{"compound": "β-Si3N4(0001) with 6.0 NH2 and 6.0 NH per nm²", "system": "surface N atom (bonded to 2 H and Si, and to Hf of the adsorbate; level with the adsorbate-free surface's top heavy atom) beside intact adsorbed HfF4, coverage 0.67 per nm²", "method": "r2SCAN+rVV10", "length of the N–H bond [Å]": 1.02, "length of the N–Si bond [Å]": 1.80, "length of the N-Hf bond to the adsorbed species [Å]": 2.24}